Calculations on the recoil ejection of SiF from the surface of β-Si3N4(0001) carrying 6.0 nm⁻² F and 6.0 nm⁻² NH (kick along the outward normal to the group SiF as a whole, which has 3 Si-N bonds to the surface and whose Si lies 1.28 Å below the highest atom, 1.50 nm² cell at 0 K, one trajectory after a recoil of 21.86 eV, the departing fragment being the kicked atoms with any ligands that hung on them, less any that have broken away) with r2SCAN molecular dynamics yield a fragment rise at 76.17 fs of 3.52 Å and a fragment rise at 119.61 fs of 4.00 Å.
With harmonic transition-state theory on RPBE//rev-vdW-DF2, we obtain for the CH3OH* → CH2OH* + H* step on the (0001) facet of Ru precovered with 1.3 hfac per nm² (1.59 nm² cell, hfac: hexafluoroacetylacetonate) (remark: any barrier to entering the layer is left out) a log10 γ (reaction probability per gas-phase collision with the surface, no blocking by the layer, 300 °C) of -9.9.
Calculations on an In atom (bonded to 5 O; 3.19 Å from the defect) (the lower in coupling of 2 such) at interstitial H (charge +1; as a hydroxyl; nearest metals In at 2.5 Å, In at 2.6 Å, In at 2.7 Å, In at 2.8 Å and In at 3.2 Å) in non-crystalline In-Zn oxide of metal composition In:Zn = 5:1 with LAK on r2SCAN geometries (remark: such values missed their lab check, which had only other elements; a learned potential made the glass) yield a ¹¹⁵In nuclear quadrupole coupling constant (C_Q) of 186 MHz.
With r2SCAN+rVV10//rev-vdW-DF2, we obtain for the surface reaction TiI4* + SiI3* → TiI3* + SiI4* on the mixed Si/Ti-terminated C54-TiSi2(131) surface (axes a < b < c) (remark: the same calculation in rev-vdW-DF2 missed its lab check; only an estimate, as no saddle converged; a reactant or product has no intact minimum) an activation barrier from reactants adsorbed at infinite separation of 1.25 eV.
Calculations on interstitial Ti in amorphous HfO2 (charge +2, mean over cells' lowest sites) with r2SCAN (remark: this method missed its lab check; a learned potential made the glass; an electronic state is unsure) yield a dNN of Ti of 1.95 Å.
With HSE06, we obtain for Nb_Ga in wurtzite GaN (No. 186) (charge 0, spin 1, about C3v symmetry, nucleus: N with 4 Ga at 1.94 to 1.96 Å, 5.07 Å from the atom with the most spin, mean of 3 alike) a ¹⁴N principal hyperfine coupling constant (smallest in magnitude) of 0.95 MHz, an intermediate-magnitude principal value of the ¹⁴N hyperfine tensor of 0.96 MHz, a ¹⁴N HFC tensor principal value of greatest magnitude of 1.26 MHz and a core-polarization correction to the ¹⁴N Fermi-contact hyperfine coupling of -0.04 MHz.
With r2SCAN with half a core hole, we obtain for the mean spectrum of 8 random O atoms in non-crystalline Ga-Zn oxide of metal composition Ga:Zn = 5:1 (defect-free, quenched sample 1, 1 eV broadening, energy scale calibrated to ZnO's measured peak) (remark: not checked against measurements; a learned potential made the glass) an O K-edge XAS cross section at the maximum of the sole peak of 1.12 Mb.
Calculations on a Zn atom (bonded to 4 O at 1.95 to 2.04 Å) in amorphous In-Ga-Zn-O (In:Ga:Zn = 2:1:3) (defect-free, quenched sample 7) with r2SCAN (remark: such values missed their lab check; a learned potential made the glass) yield a ⁶⁷Zn C_Q of -12.5 MHz and a quadrupolar asymmetry parameter ηQ of 0.66.